Formula  System  Theory  Remark  Result
Zr_Ti substitutional defect at the 180° DW on (100) in tetragonal PbTiO₃  a and b constrained to SrTiO₃ substrate values, total defect charge q = 0, defect at x, y, z = (0.5, 0.5, 0.5) in the non-polar parent phase cell, one per 65 Å² of wall area  PBEsol on r2SCAN+rVV10 geometries  not checked against measurements  defect binding energy at the domain wall, where positive values favour binding 0.067 eV; absolute difference in defect energy between the two domains 0.001 eV
Y_Zr–V_O complex at the 180° (100) domain wall in orthorhombic Pca2_1 ZrO₂  with the tetragonal pattern reversed and the polar layers in register, charge +1, defect at (0, 0, 0) and (-0.25, -0.25, 0.25) of the non-polar parent's cell, 3-fold O site, one defect per 51 Å² of wall  PBEsol on r2SCAN+rVV10 geometries  not checked against measurements; the wall slides freely from some places; the wall is held partway through a step, so it depends on the defects' spacing; uncorrected for its images' field, which can attract the wall  defect binding energy at the domain wall, where positive values favour binding 0.979 eV